compound  case  method  remark  reaction energy for filling the oxygen vacancy with ½F2 (charge state 0 → +1, Fermi level at the CBM, negative if favorable) [eV]  reaction energy for filling the oxygen vacancy with ½F2 (charge state +2 → +1, Fermi level at the CBM, negative if favorable) [eV]
fluorine incorporated in place of oxygen in the amorphous InGaZnO4 network  O site originally coordinated by Ga (2.02 Å) and three In (2.11, 2.16 and 2.29 Å)  r2SCAN meta-GGA  a learned potential made the glass; not checked against measurements; one site in one model  -5.09  -4.06